Calculated properties

Crystal; Symmetry; Case; Theory; Remark; Average volume per atom [Å3/atom]
Rh5Ge3; Cmmm; -; PET-OMat-S (machine-learned potential); -; 14.4
Sr2ScO3Cl; P4/nmm; -; AM05; -; 16.7
ordered VW0.5Mo0.5Si2; Pmm2, orthorhombic; -; SOGGA; -; 13.6
PbSn3TeSe3; Amm2; -; SG4; -; 27.7
ordered CdSe0.5Te0.5; P-4m2, tetragonal; -1.5% uniaxial strain along [001]; r²SCAN; -; 31.9
ordered TiS0.5Se1.5; P-3m1, trigonal; -; rVV10; -; 21.7
HfNi4Ga; Cmmm; -; PBEsol; -; 12.7
Rb2CdF2Cl2; I4/mmm; at 6 GPa; HSE06; -; 21.0
Gd2ScInO; P4/mmm, tetragonal; -; SevenNet-l3i5 (machine-learned potential); not the ground state; 21.4
CsNaPdH2; I4mm, tetragonal; -1.5% biaxial strain in the (001) plane; PBEsol; -; 21.1
Au2PdIn; I4/mmm, tetragonal; -; PET-OMat-S (machine-learned potential); -; 18.0
Ga8TeSe7; P3m1; +1.5% uniaxial strain along [11-20]; r2SCAN+D3(BJ); -; 25.5
SnB2TiS6; R-3, rhombohedral; +0.5% biaxial strain in the (0001) plane; TM; -; 19.8
CdHgTe2; P-4m2; -; Stillinger-Weber (force field); -; 33.8
Cu6AsN; Fm-3m, cubic; -; BLYP; -; 19.5
In3Ga3SSe5; Cm, monoclinic; -; r2SCAN+D3(BJ); -; 26.7